amorphous-phase InGaZnO4, In atom (bonded to 5 O; 2.90 Å from the defect) at interstitial H (charge -1; as H on metal; nearest metals Ga at 1.6 Å, Zn at 1.7 Å, In at 2.9 Å, Zn at 3.0 Å and Zn at 3.5 Å); r²SCAN (remark: not checked against measurements; a learned potential made the glass; usually not the lowest form at this charge; includes a lasting rearrangement of the glass; without the cell's charged background, about 0.2 eV higher per unit of positive charge; with the core hole its sign may differ); initial-state indium 1s core-electron binding energy minus its mean value in the film without defects -0.15 eV; defect-induced initial-state shift in the In 1s binding energy of the same atom 0.08 eV
aqueous [Cu(C3H4N2)(H2O)2]⁺, distorted T-shaped, singlet, ligand bound by 1 ring N, protonated at ring N; ligand, in any protonation state: imidazole; B3LYP-D4/C-PCM with no outer waters; r(Cu–N_ring) 1.906 Å; minimum Cu–O(H2O) bond distance 1.976 Å; longest Cu–OH2 bond length 2.325 Å
gaseous MoF5(NH2)⁺, doublet, cation of: amidopentafluoromolybdenum; ωB97X-D3(BJ); zero-point energy 1.012 eV
bare monoclinic HfO2(-111), ordered monolayer of the carboxylic acid C9H18O2 (R-COOH → RCOO* + H*, R = octyl, H* on a surface anion); BEEF-vdW on rev-vdW-DF2 geometries (remark: this kind of calculation missed its lab check); more stable of the coverages 2.29 and 4.58 by energy per molecule 2.29 molecules/nm²
a-SiO2 with 4.1 Si-CH3 groups/nm², etch step (*O)3Si(CH3) + HF(g) + NH3(g) → (*O)2SiF(CH3) + *OH + NH3(g) (HF breaking the Si-O back bond, with NH3 as the proton's relay), reacting Si initially has nearest neighbors O at 1.62, 1.64 and 1.67 Å and C at 1.85 Å and loses its bond to the one at 1.62 Å, 1.45 nm² cell; HSE06-D3(BJ)//r2SCAN+rVV10 (remark: not checked against measurements; a better way to the gas may need less; may include the release of crowding strain; one patch of a glass that a learned potential made; one site of one small amorphous model); desorption energy of the gas-phase product 0.52 eV
fluorinated β-Ga2O3(010), with 11.6 F per nm², ligand transfer F* + AlCl(CH3)2 → Cl* + AlF(CH3)2, which hands Cl to a top Ga atom (originally bonded to 3 F and 2 O; already with 2 Cl in place of as many F), 1.37 nm² cell; HSE06-D3(BJ)//r2SCAN+rVV10 (remark: not checked against measurements; the surface is metastable, as it has a lower form); adsorption energy of the unreacted molecule (negative = exothermic) -2.14 eV
A-La2O3, C_La, charge +3, spin 1, about C1 symmetry, nucleus: La with 7 O at 2.35 to 2.77 Å, 2.77 Å from the atom with the most spin; DD-PBE0 on HSE06 geometries (remark: a lower, rearranged state exists; not fully relaxed); integrated spin magnetization in the atom's Voronoi volume -0.008 electrons
gas-phase dissociative ionization e⁻ + Ru(OMe) → Ru + OCH3⁺ (rearranged) + 2 e⁻; B2GP-PLYP-D3(BJ)//ωB97X-D3(BJ) (remark: not checked against measurements; an atom's spin-orbit lowering may be too small); 0 K thermochemical threshold energy 9.96 eV
GaN, Ga_i, global-minimum configuration found for each charge state; DD-r2SCAN (remark: not checked against measurements); relaxation volume in charge state +2 with the Fermi level at the valence band maximum 17.4 Å³; trace of the relaxation volume tensor for q = +2, EF at the CBM 29.5 Å³; strain derivative of the defect formation energy, dE_f/dε, for biaxial tension in the (001) plane, q = +2, EF at the VBM -320 meV/%; strain coefficient of the formation energy for uniaxial stress along [100], tension positive, charge state q = +2, EF = VBM -108 meV/%
a-In-Zn-O (cation ratio In:Zn = 1:3), Zn atom (bonded to 4 O; 2.77 Å from the defect) at an O vacancy holding two H (charge 0; as two H on metals; the missing O was bonded to 2 In and 2 Zn; nearest metals Zn at 1.9 Å, Zn at 2.3 Å, In at 2.4 Å, In at 2.6 Å and Zn at 2.7 Å); r²SCAN (remark: not checked against measurements; a learned potential made the glass; includes a lasting rearrangement of the glass; with the core hole its sign may differ); initial-state zinc 1s core-electron binding energy minus its mean value in the film without defects -0.21 eV; defect-induced initial-state shift in the Zn 1s binding energy of the same atom 0.00 eV
gaseous SeO2Cl2, name: dichlorodioxoselenium; PBE0-D3(BJ)//ωB97X-D3(BJ) (remark: not checked against measurements); IE_v 11.86 eV; adiabatic ionization energy 11.34 eV; vertical electron affinity (VEA) 2.08 eV; VDE (anion) 4.80 eV
Si-N bond scission by aqueous HF in Si(NHSiH3)2(NH2)-NHSiH3 (a model cluster for Si3N4), 3 additional explicit H₂O, etchant at 1 mol L⁻¹, associative reaction path; r2SCAN-D4/SMD//B3LYP-D4 (remark: this method missed its lab check; the change with temperature is unreliable; probably overstates the barrier, as another protonated group would leave first; ωB97M-V's Si-N barriers are far below those from measured etch rates); log10 k (Eyring, per bond, k in s⁻¹, 80 °C, 1 M etchant) 3.9